DFT results

| Compound | Symmetry | System | Functional | Remark | Principal ¹⁷O hyperfine value (smallest in size) [MHz] | Principal ¹⁷O hyperfine value (middle in size) [MHz] | Principal ¹⁷O hyperfine value (largest in size) [MHz] | Core-polarization part of the isotropic ¹⁷O hyperfine coupling [MHz] |
|---|---|---|---|---|---|---|---|---|
| monoclinic HfO2 | P21/c | Sr on Hf's site next to W on Hf's site, charge +1, spin 1/2, about C1 symmetry, nucleus: O with 1 O at 2.07 Å and 4 Hf at 2.21 to 2.49 Å, 2.07 Å from the atom with the most spin | HSE06 | this charge is never the stable one | -8.05 | -9.22 | -226 | 62.1 |
| alpha-Al₂O₃ | - | fluorine-chlorine pair (F_O–Cl_O), charge +1, spin 1/2, about C1 symmetry, nucleus: O with 4 Al at 1.87 to 1.99 Å, 3.9 Å from the atom with the most spin | HSE06 | this charge is never the stable one | -32.5 | -32.5 | -39.7 | 1.08 |